Simulation summary

Task: estimate the r2SCAN result for Ru-site Pb at the energy barrier top for 1/3[1-100] shear on (0001) in Ru in P63/mmc (remark: not checked against measurements; the reference site may not be converged).
Answer: segregation energy (on the site nearest the fault plane, negative if bound) -1.021 eV and change in the fault energy per 1% of sites (estimated for a dilute random solution) -47.6 mJ/m²

Task: estimate the r2SCAN result for interstitial F at the intrinsic stacking fault on (111) in Cu in Fm-3m (remark: not checked against measurements).
Answer: segregation energy (on the lowest site in the fault, negative if bound) -0.270 eV

Task: estimate the HSE06 on r²SCAN geometries result for substitutional Tl on the Si site at the (4,2) single Shockley stacking fault on the (0001) plane in SiC in P63mc (6H polytype, Zhdanov symbol read towards the Si-terminated face, charge state q = -1) (remark: not checked against measurements).
Answer: segregation energy (on the site nearest the fault plane, negative if bound, from the side of the polar fault on which the guest's energy is lower) 0.012 eV and segregation energy (on the lowest site near the fault, negative if bound, from the side of the polar fault on which the guest's energy is lower) -0.046 eV